| Compound | Space group | Theory | Result |
|---|---|---|---|
| B6Ge | No. 166 | SCAN+rVV10 | DOS within ~0.4 eV of EF 0.115 states/eV per atom |
| Lu2ZrP3 | No. 139 | HISS | DOS within ~0.4 eV of EF 0.204 states/eV per atom |
| Ti2CoRuPt2Al2 | No. 21 | HISS | DOS within ~0.4 eV of EF 0.177 states/eV per atom; DOS spin polarization near EF 22.18 %; maximum site-projected spin moment 1.875 Bohr magnetons |
| SrPt4O8 | No. 166 | r2SCAN+rVV10 | DOS within ~0.4 eV of EF 0.689 states/eV per atom |
| BaCa3Zn2 | No. 99 | r2SCAN+SOC | DOS within ~0.4 eV of EF 0.822 states/eV per atom |
| Zr3As4 | No. 220 | PBEsol | DOS within ~0.4 eV of EF 0.263 states/eV per atom |
| LaNb2Ru3 | No. 123 | WC | DOS within ~0.4 eV of EF 0.687 states/eV per atom |
| VGa | P21/m | r2SCAN | DOS within ~0.4 eV of EF 0.543 states/eV per atom |